formula, system, functional, remark, binding constant expressed as log10 K at 25 °C
reaction [Ru(H₂O)₆]³⁺ + S₂O₃²⁻ ⇌ [Ru(S₂O₃)(H₂O)₅]⁺ + H₂O in aqueous solution, "ligand, in any protonation state: thiosulfate", r2SCAN-D4/SMD//B3LYP-D4 with no outer waters, the same calculation in ωB97M-V/SMD missed its lab check; the method's mean absolute error on like measurements is 8.8 log units, 34.3